First-principles data

compound	theory	remark	result
N50W36Si14 glass	r2SCAN	a learned potential made the glass	specific heat capacity in the harmonic approximation at 500 K 0.282 J/g·K; specific heat capacity in the harmonic approximation at 600 K 0.293 J/g·K
amorphous Hf61Nb39 oxide	r2SCAN+rVV10	a learned potential made the glass	Cahill-Watson-Pohl minimum thermal conductivity at T = 300 K 0.85 W m-1 K-1; Cahill-Pohl lower limit to the thermal conductivity at high T 0.93 W m-1 K-1; vL 4.49 km s⁻¹; shear-wave velocity VS 2.38 km s⁻¹